interstitial O near the interface of amorphous Al2O3 on bixbyite In2O3(001), 7.5 Å into the bixbyite In2O3 from interface 1, bonded to 1 In + 2 O at charge +2, bonded to 4 In at charge -2 by HISS (remark: one site in one model; the same calculation in HSE06 missed its lab check) -> transition level above valence band of bixbyite In2O3 (+1/0) 1.53 eV